{"compound": "RuAl", "space_group": "Pm-3m", "system": "dissolved Si, rich limits set by the pure elements or spontaneous vacancies, ignoring other compounds", "method": "PBEsol on r²SCAN geometries", "remark": "the same calculation in r2SCAN missed its lab check; this route is in doubt", "activation energy for Ru-vacancy-mediated diffusion at equilibrium under Ru-rich conditions, referenced to the most stable site [eV]": 5.16, "activation energy for Al-vacancy-mediated diffusion at equilibrium under Ru-rich conditions, referenced to the most stable site [eV]": 5.68, "activation energy for Ru-vacancy-mediated diffusion at equilibrium under Al-rich conditions, referenced to the most stable site [eV]": 1.46, "activation energy for Al-vacancy-mediated diffusion at equilibrium under Al-rich conditions, referenced to the most stable site [eV]": 6.98}